crystal  symmetry  system  functional  remark  result
rhombohedral AuGaSe2  R-3m, No. 166  -  DFT (r2SCAN)  -  compression modulus 64 GPa
tetragonal ScTiCoZn  P4mm, No. 99  -  DFT (r2SCAN)  -  volume 15.7 Å³/atom
Mg9Te2SeC9  P-62m  -  rSCAN  -  calculated Eg 0.28 eV
CO2-III  -  uniaxial [100] strain of +1.2%  rev-vdW-DF2  -  effective mass of electrons 0.73 m₀
trigonal Co2Mg3  P-3m1, No. 164  -  DFT-PBEsol  doubtful: the cell is unstable against strain in DFT  single-crystal elastic constant C11 37.28 GPa; single-crystal elastic constant C12 135.4 GPa; single-crystal elastic constant C13 31.98 GPa; single-crystal elastic constant C33 95.70 GPa; single-crystal elastic constant C44 16.37 GPa
rhombohedral Ru4Nb3C6  R-3m, No. 166  -  PET-OMAD-S (machine-learned potential)  -  single-crystal elastic constant C44 5.44 GPa; Poisson's ratio (Voigt–Reuss–Hill average) 0.439
CdZrO3  Pnma  -  DFT (r2SCAN)  -  G_VRH 77.96 GPa; Hill-averaged Young's modulus 204.7 GPa; Poisson's ratio (Voigt–Reuss–Hill average) 0.312; longitudinal acoustic velocity (polycrystalline average) 6.592 km/s; aggregate shear-wave velocity VS 3.442 km/s
monoclinic VP4  C2/c, No. 15  -  PET-MAD-S 1.6 (machine-learned potential)  -  volume 15.7 Å³/atom